DFT results

BiErPd in F-43m by DFT-HSE06 (remark: without LO-TO splitting) -> top optical phonon 140 cm⁻¹
BaCa2O6Se in R-3, -2% biaxial strain in the (0001) plane by DFT-HSE06 (remark: without LO-TO splitting) -> top optical phonon 742 cm⁻¹
AuMgSc2 in P4/mmm by MACE-MPA-0 (machine-learned potential) (remark: without LO-TO splitting) -> top optical phonon 237 cm⁻¹
AgF5K2Rb2 in C2/m by DFT-PBEsol (remark: without LO-TO splitting) -> top optical phonon 258 cm⁻¹
Co5Mg in P-62m, on the lattice of MgRh5 by DFT-PBEsol (remark: doubtful: a control may not isolate what it is meant to, or may not be quite as described; without LO-TO splitting) -> top optical phonon 321 cm⁻¹
InRh2Sn3 in Fmm2 by DFT-PBEsol (remark: without LO-TO splitting) -> top optical phonon 232 cm⁻¹
Ba4S7SeSi2 in P1 by DFT-r2SCAN (remark: without LO-TO splitting) -> top optical phonon 534 cm⁻¹
As2BaCoNi in I-4m2, on the lattice of BaCoNiP2 by DFT-HSE06 (remark: without LO-TO splitting) -> top optical phonon 296 cm⁻¹